Calculated properties

## Ge(100)-2×1 with each dimer capped by one SH and one H and all SH aligned along one side of the row, etch step (*Ge)2(*GeH)Ge(SH) + HF(g) → (*Ge)2(*GeH)GeF + H2S(g) (HF replacing SH), at the Ge that starts bonded to S at 2.27, Ge at 2.45, Ge at 2.46 and Ge at 2.51 Å, whose 2.27 Å bond breaks, 1.28 nm² cell
HSE06-D3(BJ)//r2SCAN+rVV10 with a ωB97M-V cluster correction results
remark: not checked against measurements
adsorption energy before reaction (negative if bound): -0.41 eV
reaction energy (from the separated reactants to the separated products): 0.19 eV
reaction energy (from the separated reactants to the adsorbed products, before desorption): -0.12 eV
desorption energy of the gaseous product: 0.30 eV

## cubic aluminum antimonide in F-43m, Sb primary knock-on atom (PKA), bonded to 4 Al, 144-atom cell at 0 K, kicked along [-0.08 -1 -0.75], 33° from pointing at a bonded neighbour, on a line that passes 0.7 Å from the Sb atom 4.3 Å ahead, one trajectory after a recoil of 24.8 eV
r2SCAN molecular dynamics results
distance of the struck atom from its site (at 75.66 fs): 2.99 Å
distance of the struck atom from its site (at 116.01 fs): 3.33 Å
distance of the struck atom from its site (at 173.01 fs): 3.43 Å
distance of the struck atom from its site (at 255.8 fs): 3.24 Å
distance of the struck atom from its site (at 382.16 fs): 2.58 Å
distance of the struck atom from its site (at 575.26 fs): 2.35 Å

## a-In-Ga-O (In:Ga = 1:2) containing an O_i defect
r2SCAN results
remark: a learned potential made the glass; not checked against measurements; it may sooner change its charge at some sites; a lower hop is often missed
standard deviation over sites of the lowest single-hop barrier (charge -2, the spare oxide ion moves on): 0.29 eV

## amorphous InGaZnO_x (In/Ga/Zn molar ratio 1/3/6), O atom (of a hydroxyl; neighbours Ga at 1.92 Å (which has 4 O), Zn at 1.98 Å (4 O); H at 0.980 Å; 0.98 Å from the defect) at interstitial H (charge -1; as a hydroxyl; nearest metals Zn at 2.4 Å, Ga at 2.4 Å, Ga at 2.6 Å, Ga at 2.8 Å and Zn at 3.1 Å)
r2SCAN results
remark: not checked against measurements; a learned potential made the glass; metals trap two of the electrons, and in HSE06 such forms are almost never as stable as charge +1; without the cell's charged background, about 0.2 eV higher per unit of positive charge; with the core hole its sign may differ
initial-state O 1s binding-energy shift (relative to its element's mean in the defect-free film): 0.78 eV
initial-state O 1s binding-energy shift (relative to the same atom without the defect): 0.13 eV

## MgCl<sub>2</sub> (bulk) in R-3m, etch reaction MgCl2(s) + CNCH3(g) → MgCl2(CNCH3)(g)
rev-vdW-DF2//r2SCAN+rVV10 results
remark: only r2SCAN+rVV10 has a lab check's verdict
overall reaction energy per atom removed: 1.39 eV

## interstitial O near the interface of SiO<sub>2</sub> on the polar faces of GaN, 0.2 Å into the GaN from interface 1, the Ga face, (0001), of GaN against SiO2, bonded to 4 Ga at charge +2, bonded to 3 Ga at charge -2
HSE06 results
remark: one site in one model; includes a wider rearrangement of the stack; the defect moves or rebonds away from this site; its depth differs with its charge; this method missed its lab check; includes rebonding
mass-weighted displacement ΔQ between the charge states (+1/0): 20.1 amu^½ Å

## homogeneous gas-phase protolytic reaction between GeH<sub>3</sub>OH and H<sub>2</sub>O producing GeH<sub>2</sub>(OH)<sub>2</sub> and H<sub>2</sub>
transition-state theory with Eckart tunneling on r2SCAN-D4//ωB97X-D3(BJ) results
remark: the same calculation in ωB97M-V missed its lab check on rates
log10 of the rate constant in cm³ molecule⁻¹ s⁻¹ (100 °C, high-pressure limit): -33.2
log10 of the rate constant in cm³ molecule⁻¹ s⁻¹ (200 °C, high-pressure limit): -29.1
log10 of the rate constant in cm³ molecule⁻¹ s⁻¹ (300 °C, high-pressure limit): -26.4
log10 of the rate constant in cm³ molecule⁻¹ s⁻¹ (400 °C, high-pressure limit): -24.4

## reconstructed, unterminated monoclinic HfO<sub>2</sub> (001), one impact of a neutral 25 eV Ar atom, incident along the normal, on a line that passes 1.65 Å from O 0.1 Å below the top and 1.17 Å from O 1.7 Å below the top, slab at 0 K
r2SCAN molecular dynamics results
remark: one trajectory, not a mean
greatest depth of the Ar (below the host's highest atom, negative above it): 1.67 Å
closest approach of the projectile to any Hf atom: 2.21 Å
closest approach of the projectile to any O atom: 1.82 Å

## amorphous In-Ga oxide (In:Ga = 1:5), O atom (bonded to 3 Ga at 1.80 to 2.01 Å), defect-free, quenched sample 7
r2SCAN results
remark: such values missed their lab check; a learned potential made the glass
quadrupole coupling C_Q of ¹⁷O: 5.74 MHz
field-gradient asymmetry η: 0.89

## (001)-oriented polar orthorhombic Hf<sub>0.5</sub>Zr<sub>0.5</sub>O<sub>2</sub> (space group Pca2_1) between short-circuited (110)-oriented molybdenum electrodes, 8 cation planes thick, ordered alloy, bcc Mo strained to fit the film, abrupt single-domain model, polarization counted from cubic fluorite, polarized from bottom to top, with one O moved from the film's outermost layer into the electrode at the bottom interface, one per 79 Å², neutral cell
r2SCAN+rVV10 results
remark: not checked against measurements
number of electrons that the defect gives the bottom electrode's own atoms (Bader): -0.25
depth of the moved O past the electrode's first metal plane: 0.80 Å

## V_Ga near the interface of Al<sub>2</sub>O<sub>3</sub> on Ga-terminated GaAs(001), 6.1 Å into the GaAs from interface 1, the upper cation-terminated (001) face of GaAs against Al2O3, at a site bonded to 4 As
HSE06 results
remark: one site in one model; a metastable level; not converged with the cell's size; a broken-symmetry spin state; this method missed its lab check
transition level above valence band of GaAs (-1/-2): 0.26 eV
transition level below conduction band of GaAs (-1/-2): 0.99 eV
transition level above valence band of amorphous Al2O3 (-1/-2): 2.99 eV
transition level below conduction band of amorphous Al2O3 (-1/-2): 2.45 eV

## molybdenum in Im-3m, periodically ordered alloy containing 1 Ga_Mo per 16 Mo lattice sites, neutral Mo15Ga cell of symmetry Pm-3m
RPBE results
mean lattice constant a (of the host's cell): 3.173 Å

## 4H-silicon carbide, chlorine at the carbon position paired with phosphorus at the silicon position, 4H polytype, charge 0, Cs symmetry
PBEsol at r2SCAN's lattice results
mean distance from P to 3 C neighbours (for the defect's P): 1.807 Å

## bare Al(111) surface, band of the symmetric C-H stretch of CH3 bonded to Al (one mode per cell) at the reacting site after the step SiMe3* → SiMe2* + Me* (earlier: SiMe3(NMe2) dissociates at its bond to NMe2), 1.1 nm² cell
r2SCAN+rVV10 results
remark: not checked against measurements; the product may have lower forms
infrared intensity (per cell, field normal to the surface): 4.4 km/mol

## Si monovacancy on the mixed Si–W termination of C11b WSi<sub>2</sub>(110), ideal cut
RPBE + transition-state theory with r2SCAN vibrations results
remark: the same calculation in r2SCAN missed its lab check on pure metals' adatoms; this ideal face wouldn't be stable in equilibrium
log10 of the defect's own diffusion coefficient in cm²/s at 300 °C (along [-110]): -7.5

## anatase TiO2 in I41/amd, Cr on Ti's site, charge +2, spin 1, about Cs symmetry, nucleus: Ti with 6 O at 1.86 to 2.02 Å, 3.0 Å from the atom with the most spin, mean of 2 alike
r2SCAN on HSE06 geometries results
remark: a lower, rearranged state exists; the ground state is unsure
net spin on the atom (in its Voronoi cell): 0.009 electrons

## SiMe3Cl adsorbed on bare Ni(100), coverage 1.04 per nm², reacted: split into SiC3H9 (on Ni) and Cl (on Ni), 1 Si-Cl bond opened
rev-vdW-DF2 results
remark: the same calculation in r2SCAN+rVV10 missed its lab check; other products may be lower
reactive adsorption energy from the gas (negative if exothermic): -1.61 eV

## α-cristobalite SiO<sub>2</sub>(101) surface with 4.9 single silanol groups per nm², band of the O-H stretch of hydrogen-bonded OH bonded to Si (the higher in wavenumber of 2 such; one mode per cell) at the reacting site after the step O-H* + Hf(OiPr)4 → O-Hf(OiPr)3* + iPrOH, 1.6 nm² cell
PBEsol results
remark: such values missed their lab check in r2SCAN+rVV10; another conformer than in r2SCAN+rVV10; the product may have lower forms
harmonic wavenumber: 3299 cm-1

## protolysis reaction WBr5(g) + HN(CH3)2(g) → W(N(CH3)2)Br4(g) + HBr(g)
ωB97M-V//ωB97X-D3(BJ) results
remark: this method missed its lab check on activation energies; strong spin-orbit coupling is left out
activation enthalpy at 298 K (from separated reactants, doublet path): 19.2 kJ/mol

## otherwise adsorbate-free Ge<sub>0.875</sub>Sn<sub>0.125</sub>(001) 2×1 surface, epitaxially strained to Ge (−1.9%), reaction Cl* + H* → HCl(g) (recombinative desorption) at neighbouring atoms of two dimers in one row (Ge-Cl and Ge-H), 2.56 nm² cell
r2SCAN+rVV10 results
remark: a state with two lone dangling bonds may have a lower, spin-polarized form; one random arrangement of the alloy
zero-point correction to the reaction energy (to the separated products): -0.05 eV

## surface reaction Si<sub>2</sub>H<sub>6</sub>_ads → SiH<sub>3</sub>SiH<sub>2</sub>_ads + H_ads on Ru(0001) with 5.9 × 10¹⁴ cm⁻² of preadsorbed Cl, 1.02 nm² cell
harmonic transition-state theory on RPBE//rev-vdW-DF2 results
remark: an adsorbate has partly split; it may split as it lands
log10 of the forward rate constant in s⁻¹ (200 °C): 12.8
log10 of the forward rate constant in s⁻¹ (300 °C): 12.9
log10 of the forward rate constant in s⁻¹ (400 °C): 13.0

## amorphous gallium zinc oxide with an atomic Ga:Zn ratio of 1:1, Zn atom (bonded to 3 O and 1 H; to 4 O without the defect; 1.67 Å from the defect) at an O vacancy holding one H (charge +1; as H on metal; the missing O was bonded to 1 Ga and 2 Zn; nearest metals Zn at 1.7 Å, Zn at 2.0 Å, Ga at 2.9 Å, Ga at 3.0 Å and Ga at 3.4 Å)
r2SCAN results
remark: such values missed their lab check; a learned potential made the glass
quadrupole coupling C_Q of ⁶⁷Zn: 25.9 MHz
field-gradient asymmetry η: 0.43

## gaseous GeMe3(OPh), name: trimethyl(phenoxy)germane
G0W0@ωB97X-D3(BJ)//ωB97X-D3(BJ) results
binding energy of occupied level 1 (counted from the highest, with levels of like energy grouped): 8.3 eV
binding energy of occupied level 2 (counted from the highest, with levels of like energy grouped): 9.1 eV
binding energy of occupied level 3 (counted from the highest, with levels of like energy grouped): 10.0 eV
binding energy of occupied level 4 (counted from the highest, with levels of like energy grouped): 10.8 eV
binding energy of occupied level 5 (counted from the highest, with levels of like energy grouped): 11.3 eV
binding energy of occupied level 6 (counted from the highest, with levels of like energy grouped): 11.7 eV

## amorphous indium zinc oxide with an atomic In:Zn ratio of 2:1, Zn atom (bonded to 4 O at 1.92 to 2.10 Å), defect-free, quenched sample 5
HSE06 on r2SCAN geometries results
remark: such values missed their lab check; a learned potential made the glass
quadrupole coupling C_Q of ⁶⁷Zn: 22.7 MHz